Zr2TiCu2In3 intermetallic (Amm2, #38) by PET-OMat-S (machine-learned potential) → shear modulus (Hill average) 45.32 GPa, Young's modulus (Hill average) 118.1 GPa, Poisson's ratio (Hill average) 0.303, longitudinal speed of sound in a polycrystal 4.592 km/s, transverse speed of sound in a polycrystal 2.441 km/s, elastic Debye temperature 303.5 K
Sc2GaC (scandium gallium carbide) (R3m, #160) by PET-MAD-S 1.6 (machine-learned potential) → shear modulus (Hill average) 40.72 GPa, Young's modulus (Hill average) 104.4 GPa, elastic constant C11 143.1 GPa, elastic constant C12 61.38 GPa, elastic constant C13 38.69 GPa, elastic constant C33 154.1 GPa
ScInN2 (scandium indium nitride) (Cmmm, #65) by PBEsol → shear modulus (Hill average) 116.2 GPa, Young's modulus (Hill average) 290.6 GPa, Poisson's ratio (Hill average) 0.250, longitudinal speed of sound in a polycrystal 7.307 km/s, transverse speed of sound in a polycrystal 4.216 km/s
BaSr2CaO4 (barium strontium calcium oxide) (Cmmm, #65) by MACE-MPA-0 (machine-learned potential) → shear modulus (Hill average) 51.32 GPa, Young's modulus (Hill average) 127.9 GPa, highest zone-centre vibration of the computed cell 399.9 cm⁻¹, energy of mixing from BaSr3O4 and BaCa3O4 in the Cmmm structure -2.061 meV/atom, Poisson's ratio (Hill average) 0.246, longitudinal speed of sound in a polycrystal 5.583 km/s
InNbO4 (Cmcm) by PET-OMAD-S (machine-learned potential) → shear modulus (Hill average) 34.39 GPa, Young's modulus (Hill average) 88.49 GPa, Poisson's ratio (Hill average) 0.287, longitudinal speed of sound in a polycrystal 4.750 km/s, transverse speed of sound in a polycrystal 2.598 km/s, elastic Debye temperature 351.6 K
Mg2SiSeS3 (P1) by PET-OMAD-S (machine-learned potential) → shear modulus (Hill average) 17.69 GPa, Young's modulus (Hill average) 45.66 GPa, Poisson's ratio (Hill average) 0.290, longitudinal speed of sound in a polycrystal 4.743 km/s, transverse speed of sound in a polycrystal 2.579 km/s, elastic Debye temperature 303.6 K
Ta2Nb2Au intermetallic (C2/m, #12) by MACE-MPA-0 (machine-learned potential) → shear modulus (Hill average) 52.58 GPa, Young's modulus (Hill average) 143.5 GPa, highest zone-centre vibration of the computed cell 166.0 cm⁻¹, energy of mixing from Ta4Au and Nb4Au in the I4/m structure -2.315 meV/atom, Poisson's ratio (Hill average) 0.365, longitudinal speed of sound in a polycrystal 4.243 km/s
GaAl3SbAs3 (Pmm2) by HSE06 → shear modulus (Hill average) 41.66 GPa, Young's modulus (Hill average) 104.1 GPa, highest zone-centre vibration of the computed cell 375.6 cm⁻¹, energy of mixing from GaAl3As4 and GaAl3Sb4 in the Pmm2 structure 13.44 meV/atom, Poisson's ratio (Hill average) 0.249, Vickers hardness (empirical estimate) 6.290 GPa
YCuS2 (P3m1) by PET-OMAD-S (machine-learned potential) → shear modulus (Hill average) 37.75 GPa, Young's modulus (Hill average) 98.21 GPa, elastic constant C11 144.0 GPa, elastic constant C12 49.44 GPa, elastic constant C13 51.16 GPa, elastic constant C33 147.9 GPa
V5Pb intermetallic (Cmmm, #65) by PET-OMat-S (machine-learned potential) → shear modulus (Hill average) 64.58 GPa, Young's modulus (Hill average) 169.4 GPa, Poisson's ratio (Hill average) 0.312, longitudinal speed of sound in a polycrystal 5.285 km/s, transverse speed of sound in a polycrystal 2.765 km/s, elastic Debye temperature 372.3 K
Ba6AlGaO10 (I-42m) by MACE-MPA-0 (machine-learned potential) → shear modulus (Hill average) 19.14 GPa, Young's modulus (Hill average) 52.28 GPa, highest zone-centre vibration of the computed cell 613.0 cm⁻¹, energy of mixing from Ba3AlO5 and Ba3GaO5 in the I4/mcm structure 1.470 meV/atom, Poisson's ratio (Hill average) 0.366, longitudinal speed of sound in a polycrystal 4.029 km/s
RuPd2NiGe2 (P-4m2) by PET-OMat-S (machine-learned potential) → shear modulus (Hill average) 37.03 GPa, Young's modulus (Hill average) 103.0 GPa, elastic constant C11 178.7 GPa, elastic constant C12 126.0 GPa, elastic constant C13 142.5 GPa, elastic constant C33 270.6 GPa
Zn2PbSiSbP3 (P1, #1) by PET-MAD-S 1.6 (machine-learned potential) → shear modulus (Hill average) 35.16 GPa, Young's modulus (Hill average) 89.20 GPa, Poisson's ratio (Hill average) 0.269, longitudinal speed of sound in a polycrystal 4.631 km/s, transverse speed of sound in a polycrystal 2.605 km/s, elastic Debye temperature 302.3 K
Pd4Si3Ge (Pm) by SevenNet-0 (machine-learned potential) (remark: doubtful: it relaxed to a cell whose proportions differ from the given one's by over 8%) → shear modulus (Hill average) 26.89 GPa, Young's modulus (Hill average) 75.49 GPa, Poisson's ratio (Hill average) 0.404, longitudinal speed of sound in a polycrystal 4.587 km/s, transverse speed of sound in a polycrystal 1.844 km/s, elastic Debye temperature 250.5 K
BaSc2Ag3 intermetallic (P4/mmm, #123) by PET-OMat-S (machine-learned potential) → shear modulus (Hill average) 19.93 GPa, Young's modulus (Hill average) 53.06 GPa, elastic constant C11 66.43 GPa, elastic constant C12 44.98 GPa, elastic constant C13 40.59 GPa, elastic constant C33 88.67 GPa
YAgS2 (yttrium silver sulfide) (C2, #5) by PET-OMat-S+D3(BJ) (machine-learned potential) → shear modulus (Hill average) 26.45 GPa, Young's modulus (Hill average) 70.72 GPa, Poisson's ratio (Hill average) 0.337, longitudinal speed of sound in a polycrystal 4.611 km/s, transverse speed of sound in a polycrystal 2.286 km/s, elastic Debye temperature 275.1 K